Simulation summary

- NiSc (P4/mmm), Pt substituting for Ni, under +3% of biaxial strain in the (001) plane, 6.25% Pt: DFT (PBEsol) unit-cell parameter a 3.218 angstrom, unit-cell parameter c 3.046 angstrom, average bond length at the dopant site (14 nearest neighbors) 2.941 angstrom, relative change in mean atomic volume 0.566 %
- MgSSeZn (No. 156), (11-20) slab, thickness t = 8.1 Å: RPBE+D3 ionization potential (IP) 6.10 eV
- CoGePtSi (No. 4), (001) slab, thickness t = 16.5 Å: DFT (PBE) (remark: doubtful: it includes the strain energy of another functional's geometry) E_surf 0.99 J/m^2
- B20 RhSi, neutral silicon vacancy, 32 atoms per supercell: r2SCAN meta-GGA theoretical highest occupied to lowest unoccupied eigenvalue gap 0.000 eV
- Al₃As₄Ga₃P₂ (No. 156): SevenNet-l3i5 (machine-learned potential) bulk modulus B0 67 GPa
- hexagonal close-packed Tc, (10-10) slab, thickness t = 9.4 Å: DFT (PBE) (remark: doubtful: it includes the strain energy of another functional's geometry) E_surf 2.52 J/m^2
- CGe₂Si₂Sn (No. 156): DFT (PBEsol) lowest q = 0 optical phonon frequency ν_opt (minus sign if imaginary) 63.54 cm-1
- AlBN₂, (11-20) surface slab, ~7 Å slab cut parallel to the {110} planes of the cubic parent structure: DFT-LDA ionization potential (IP) 5.09 eV
- GeO₄Sn (No. 65), tin-site vanadium, substitution level 1/4: HSE06 hybrid DFT (remark: doubtful) theoretical widest band gap in the vicinity of the Fermi level 3.087 eV
- CaMgO₈Ti₄ (No. 38): MACE-MPA-0 (machine-learned potential) GH 69.92 GPa, Hill-averaged Young's modulus 186.6 GPa, maximum zone-centre vibrational frequency of the computational cell 545.5 cm-1, enthalpy of mixing ΔH_mix from the Cmcm end members CaTi₂O₄ and MgTi₂O₄ 9.856 meV per atom, Poisson's ratio (Voigt–Reuss–Hill average) 0.335, vL (polycrystal) 8.079 km s⁻¹
- CaCuO₂ (No. 123), copper-site bismuth, substitution level 1/8: r2SCAN meta-GGA unit-cell parameter a 3.903 angstrom, unit-cell parameter c 3.196 angstrom, average bond length at the dopant site (4 nearest neighbors) 2.156 angstrom, relative change in mean atomic volume 4.744 %
- Sc₂Te₃, isolated sheet: DFT (PBE) ionization potential (IP) 5.32 eV
- rock-salt GaN (Fm-3m): DFT (PBEsol) maximum zone-centre vibrational frequency of the computational cell 566.7 cm-1
- Sn6C5Ge (P3m1): optB88-vdW DOS near EF (about ±0.4 eV) 0.138 states/eV per atom
- Li₂MnO₈Ta₃ (No. 160): DFT (PBEsol) ΔEf -2.36 eV per atom
- Ti3Pt2NiGe3 (I-4m2), (100) surface, 6.2 Å film: MACE-MPA-0 (machine-learned potential) E_surf 1.64 J/m^2
- AgAsBa (No. 194), neutral barium vacancy, 24 atoms per supercell: r2SCAN meta-GGA theoretical widest band gap in the vicinity of the Fermi level 0.398 eV, theoretical highest occupied to lowest unoccupied eigenvalue gap 0.000 eV
- Ge4STe2Se, sheet: DFT-LDA electron affinity 3.56 eV
- O₄SiSn (No. 18), (010) slab, thickness t = 7.4 Å: r2SCAN meta-GGA nearest-neighbor distance averaged over all atoms 1.743 angstrom, film thickness measured between the outermost atomic centers 6.854 angstrom, shortest interatomic distance 1.626 angstrom
- GaHg₂In₃Se₈ (No. 5): PET-OMat-S (machine-learned potential) ΔEf -0.47 eV per atom
- HfN₂Zr (No. 164), neutral hafnium vacancy (site 1 of 2), 36 atoms per supercell: DFT (PBEsol) average outward displacement of the defect's nearest neighbors 0.090 angstrom, maximum atomic displacement in the host lattice 0.095 angstrom
- BPS₄ (No. 82), boron-site silicon, substitution level 1/5: PBEsol+D3(BJ) (remark: doubtful: it includes the strain energy of another functional's geometry) ΔE_sub 0.99 eV
- TiW₂ (No. 69), (100) slab, thickness t = 7.8 Å: EAM (force field) E_surf 2.46 J/m^2
- Al2Cd (I4/mmm), (100) surface, 10.6 Å film: DFT (PBE) DOS near EF (about ±0.2 eV) 0.389 states/eV per atom
- Cu2WP2Cl2, neutral P vacancy in a sheet, 28-atom cell: r2SCAN meta-GGA (remark: doubtful) ionization potential (IP) 4.39 eV
- Sn2SSe3 (P3m1), Sb substituting for Sn (next to 6 Se), 1 in 8: DFT (PBE) (remark: doubtful: it includes the strain energy of another functional's geometry) ΔE_sub 0.64 eV
- Ge₆NbTa₂ (No. 21): vdW-DF-cx (remark: doubtful: it includes the strain energy of another functional's geometry) ΔEf -0.27 eV per atom
- In2AlP2As (P-3m1), neutral As vacancy, 24-atom cell: DFT-LDA DOS near EF (about ±0.4 eV) 0.319 states/eV per atom
- AgCuIn₄ (No. 97), (100) slab, thickness t = 13.7 Å: vdW-DF-cx vacuum work function 3.83 eV
- HfSe₄Zr (No. 119), (100) slab, thickness t = 5.3 Å: HSE06 hybrid DFT electron affinity 4.78 eV
- AlI₂Ti₅ (No. 139), isolated sheet, 1 layer thick: optB88-vdW DOS near EF (about ±0.2 eV) 1.030 states/eV per atom
- BeO₂Zn (No. 122), (110) slab, thickness t = 6.1 Å: DFT (PBEsol) electron affinity 3.74 eV